Simulation summary

r2SCAN gives Bi substituting for Ge (9-fold site) in Ca5Ge3H [Fmmm] (1 in 12) an a-axis lattice constant of 10.97 Å, a cell length b of 10.97 Å, a c of 14.52 Å, a mean distance between the dopant and the closest atom of 2.810 Å and an atomic volume change ΔΩ/Ω_0 of 1.593 %.